1. gaseous Nb(SiH3)Cl4, name: tetrachloro(silyl)niobium: binary-encounter-Bethe (BEB) theory on Hartree-Fock orbitals with an ωB97M-V threshold (remark: not checked against measurements; Hartree-Fock's electronic state may differ from DFT's) total electron impact ionisation cross-section at 10 eV 0.0774 Å², total electron impact ionisation cross-section at 12 eV 0.403 Å², total electron impact ionisation cross-section at 15 eV 2.04 Å², total electron impact ionisation cross-section at 20 eV 7.12 Å², total electron impact ionisation cross-section at 30 eV 13.8 Å², total electron impact ionisation cross-section at 50 eV 18.9 Å²
2. bare Mo(110), ordered monolayer of the alkyne C20H38 (R-C≡CH → RCC* + ½ H2, R = octadecyl), 4.09 molecules per nm², 2 per cell: rev-vdW-DF2 (remark: this kind of calculation missed its lab check) d_SAM (top uncoated-surface atom to top adsorbate atom, excl. H) 19.0 Å